Simulation summary

The (101) surface of MgV2Rh3 (P4/mmm) (10.9 Å film) was studied in r2SCAN+rVV10, where its E<sub>surf</sub> equals 2.37 J/m2.
the Zr<sub>2</sub>ZnIn (110) surface (No. 123) (slab thickness = 4.3 Å) was studied in DFT-PBEsol, where its E<sub>surf</sub> equals 1.57 J/m2.
Within DFT-HSE06, the V<sub>4</sub>Mo<sub>3</sub> (0001) surface (No. 166) (slab thickness = 18.6 Å) (remark: doubtful: it includes the strain energy of another functional's geometry) is found to have an E<sub>surf</sub> of 3.20 J/m2.
Within DFT-PBEsol, the Sc<sub>4</sub>CNO<sub>2</sub> (100) surface (No. 139) (slab thickness = 9.0 Å) is found to have an E<sub>surf</sub> of 1.21 J/m2.
The (010) surface of MgBi2O4 (C2/m) (8.4 Å film) was studied in SevenNet-0+D3(BJ) (machine-learned potential), where its E<sub>surf</sub> equals 1.04 J/m2.
the CsLaTe<sub>2</sub> (11-20) surface (No. 160) (slab thickness = 9.3 Å) was studied in r2SCAN+SOC (remark: doubtful: it includes the strain energy of another functional's geometry), where its E<sub>surf</sub> equals 0.41 J/m2.
Within GAM, the TaSe<sub>4</sub> (110) surface (No. 124) (slab thickness = 8.3 Å) (remark: doubtful: it includes the strain energy of another functional's geometry) is found to have an E<sub>surf</sub> of -0.13 J/m2.
Within DFT-PBEsol, the Ca<sub>2</sub>Pd<sub>2</sub>Bi (100) surface (No. 127) (slab thickness = 7.8 Å) is found to have an E<sub>surf</sub> of 0.90 J/m2.
the AuSnAs (11-20) surface (No. 156) (slab thickness = 7.8 Å) was studied in DFT-HSE06 (remark: doubtful: it includes the strain energy of another functional's geometry), where its E<sub>surf</sub> equals 0.55 J/m2.
Within MACE-MPA-0 (machine-learned potential), the (110) surface of RhCo4 (I4/mmm) (3.6 Å film) is found to have an E<sub>surf</sub> of 2.40 J/m2.
Within PET-MAD-S 1.6 (machine-learned potential), the (11-20) surface of BeCdZnTe3 (P3m1) (8.5 Å film) is found to have an E<sub>surf</sub> of 0.26 J/m2.
the Ni<sub>4</sub>Au<sub>2</sub>Sn<sub>7</sub> (001) surface (No. 12) (slab thickness = 8.2 Å) was studied in r2SCAN+rVV10 (remark: doubtful: it includes the strain energy of another functional's geometry), where its E<sub>surf</sub> equals 1.26 J/m2.
Within DFT-PBEsol, the Sc<sub>2</sub>Zr<sub>3</sub>Ni<sub>2</sub> (110) surface (No. 12) (slab thickness = 9.3 Å) is found to have an E<sub>surf</sub> of 1.80 J/m2.
Within WC, the Nb<sub>2</sub>W<sub>4</sub>Mo<sub>3</sub> (0001) surface (No. 164) (slab thickness = 8.2 Å) (remark: doubtful: it includes the strain energy of another functional's geometry) is found to have an E<sub>surf</sub> of 3.29 J/m2.
the ScTi<sub>3</sub>In<sub>3</sub> (0001) surface (No. 176) (slab thickness = 11.7 Å) was studied in DFT-PBEsol, where its E<sub>surf</sub> equals 1.34 J/m2.
the Ti<sub>2</sub>NiZn<sub>5</sub> (100) surface (No. 139) (slab thickness = 3.8 Å) was studied in PBEsol+SOC, where its E<sub>surf</sub> equals 1.62 J/m2.
Within DFT-r2SCAN, the RbCaCl<sub>3</sub> (11-20) surface (No. 161) (slab thickness = 3.8 Å) is found to have an E<sub>surf</sub> of 0.31 J/m2.
Within DFT-PBEsol, the Li<sub>2</sub>SnF<sub>6</sub> (001) surface (No. 136) (slab thickness = 9.2 Å) is found to have an E<sub>surf</sub> of 0.24 J/m2.
Within r2SCAN+SOC, the ZrCd (001) surface (No. 129) (slab thickness = 8.9 Å) is found to have an E<sub>surf</sub> of 2.29 J/m2.
Within DFT-PBEsol, the Ti<sub>3</sub>Mo (110) surface (No. 74) (slab thickness = 4.5 Å) is found to have an E<sub>surf</sub> of 2.09 J/m2.
the Heusler NbNi<sub>2</sub>Sn (110) surface (slab thickness = 13.0 Å) was studied in r2SCAN+rVV10, where its E<sub>surf</sub> equals 1.71 J/m2.
Within DFT-PBEsol, the AuZn<sub>2</sub>Ga (110) surface (No. 123) (slab thickness = 7.4 Å) is found to have an E<sub>surf</sub> of 0.56 J/m2.
Within DFT-HSE06, the (110) surface of Y2CuGa (P4/mmm) (7.3 Å film) (remark: doubtful: it includes the strain energy of another functional's geometry) is found to have an E<sub>surf</sub> of 1.12 J/m2.
the Cu<sub>3</sub>Ge (10-10) surface (No. 194) (slab thickness = 13.6 Å) was studied in MACE-MPA-0 (machine-learned potential), where its E<sub>surf</sub> equals 0.86 J/m2.